Calculated properties

amorphous InGaZnO4 (a-InGaZnO4), O atom (bonded to 2 Ga and 1 Zn; 2.72 Å from the defect) at an O vacancy holding one H (charge -1; as H on metal; the missing O was bonded to 2 Ga and 1 Zn; nearest metals Ga at 1.9 Å, Zn at 2.5 Å, Ga at 2.9 Å, Ga at 3.1 Å and In at 3.6 Å); r²SCAN (remark: such values missed their lab check; a learned potential made the glass; metals trap two of the electrons, and in HSE06 such forms are almost never as stable as charge +1; includes a lasting rearrangement of the glass); NQCC C_Q for ¹⁷O: 6.04 MHz; EFG tensor asymmetry: 0.49